Calculated properties

With PBEsol, we obtain for Mo(110) with 1/4 ML of substitutional Ru in the topmost layer (remark: the added element's arrangement is assumed) a work function of 4.69 eV.
Calculations on the surface reaction H2* + Cl* → HCl* + H* on the Ir(111) surface with harmonic transition-state theory on r2SCAN+rVV10//rev-vdW-DF2 (remark: the same calculation in rev-vdW-DF2 missed its lab check on barriers; only an estimate, as no saddle converged) yield a log10 of the forward rate constant in s⁻¹ (200 °C, per site at unit coverages) of 6.8, a log10 of the forward rate constant in s⁻¹ (300 °C, per site at unit coverages) of 7.3, a log10 of the forward rate constant in s⁻¹ (400 °C, per site at unit coverages) of 7.7 and a log10 of the backward rate constant in s⁻¹ (300 °C, per site at unit coverages) of 10.8.
With ωB97X-D3(BJ), we obtain for the reactant complex (RC) for TiI4 + CH3CH(CH3)OH → Ti(CH3CH(CH3)O)I3 + HI (protolysis, gas phase) (in the singlet electronic state) a Ti-I distance (bond that the reaction breaks) of 2.59 Å, a Ti-I Mayer bond order (bond that the reaction breaks) of 1.08, a H-O distance (bond that the reaction breaks) of 0.97 Å, a H-O Mayer bond order (bond that the reaction breaks) of 0.92, a Ti-O distance (bond that the reaction forms) of 2.16 Å and a Ti-O Mayer bond order (bond that the reaction forms) of 0.34.
Calculations on the reaction Hf(NMe2)4 → C8H23HfN4* + H* (by C-H scission; Hf(NMe2)4 = tetrakis(dimethylamido)hafnium) at a full inhibitor layer of 3-hexyne (bound by hexyne → C6H9* + ½ H2; 3.4 per nm²) on bare (0001) face of cobalt (1.47 nm² supercell, gas pressure 10 Pa) with transition-state theory on optB88-vdW//r2SCAN+rVV10 (remark: not checked against measurements; a higher saddle may lie on the way; with estimated vibrations) yield a Arrhenius activation energy of the reaction from the adsorbed state (250 °C) of 2.28 eV, a log10 of the rate constant of the reaction from the adsorbed state in s⁻¹ (250 °C) of -12.1 and a log10 of the reaction probability per collision (250 °C) of -23.0.
Calculations on an O atom (bonded to 1 In and 2 Zn; 3.70 Å from the defect) at an O vacancy holding one H (charge +1; as H on metal; the missing O was bonded to 3 In and 1 Zn; nearest metals In at 1.9 Å, In at 2.5 Å, Zn at 2.6 Å, In at 2.7 Å and In at 3.3 Å) in amorphous 2:1:1 indium-gallium-zinc oxide with r2SCAN (remark: such values missed their lab check; a learned potential made the glass; includes a lasting rearrangement of the glass) yield a quadrupole coupling C_Q of ¹⁷O of 4.03 MHz and a field-gradient asymmetry η of 0.53.
With r2SCAN with spin–orbit coupling + a Boltzmann size-effect model, we obtain for CsCl-type LuPd (Fuchs–Sondheimer p = 0, no grain-boundary scattering, averaged over orientations) (remark: not checked against measurements; its bulk resistivity comes from a calculation that missed its lab check) a square-wire resistivity at 295 K (5 nm wide) of 25.8 μΩ cm, a square-wire resistivity at 295 K (10 nm wide) of 16.7 μΩ cm, a square-wire resistivity at 295 K (20 nm wide) of 12.2 μΩ cm and a square-wire resistivity at 295 K (50 nm wide) of 9.68 μΩ cm.
With r2SCAN+rVV10//rev-vdW-DF2, we obtain for the reaction SiBrCl2* → SiBrCl* + Cl* on Si-terminated NbSi2(10-12) (remark: not checked against measurements) a reaction energy (each species adsorbed separately) of -0.41 eV.
With PBEsol on r2SCAN geometries, we obtain for the antiphase domain boundary on (110) in cubic AlP (F-43m, No. 216) (after shear displacement parallel to the boundary plane, starting from the ideal structure) (remark: not checked against measurements) a fault energy of 1021 mJ/m².